SrCaBiI (R-3m) by r2SCAN+rVV10 => zz component of the Sr electric-field-gradient tensor in its principal axis system 1.72 ×10²¹ V/m², EFG asymmetry parameter η at the Sr site 0.00, unsigned quadrupole coupling constant (QCC) of Sr 12.7 MHz, highest nuclear quadrupole resonance frequency of strontium 2.11 MHz, zz component of the Ca electric-field-gradient tensor in its principal axis system 0.76 ×10²¹ V/m², EFG asymmetry parameter η at the Ca site 0.00
ZnPtY2 (Amm2, No. 38) by DFT (r2SCAN) => zz component of the Zn electric-field-gradient tensor in its principal axis system 4.29 ×10²¹ V/m², EFG asymmetry parameter η at the Zn site 0.52, unsigned quadrupole coupling constant (QCC) of Zn 12.7 MHz, highest nuclear quadrupole resonance frequency of zinc 3.63 MHz
Sc6PuO12 (R-3) by r2SCAN+U => zz component of the Sc electric-field-gradient tensor in its principal axis system -4.20 ×10²¹ V/m², EFG asymmetry parameter η at the Sc site 0.50, unsigned quadrupole coupling constant (QCC) of Sc 22.3 MHz, highest nuclear quadrupole resonance frequency of scandium 4.66 MHz
MgLa4 (I4/m, No. 87) by DFT (r2SCAN) => zz component of the La electric-field-gradient tensor in its principal axis system -7.67 ×10²¹ V/m², EFG asymmetry parameter η at the La site 0.24, unsigned quadrupole coupling constant (QCC) of La 38.2 MHz, highest nuclear quadrupole resonance frequency of lanthanum 8.14 MHz, zz component of the Mg electric-field-gradient tensor in its principal axis system 0.06 ×10²¹ V/m², EFG asymmetry parameter η at the Mg site 0.00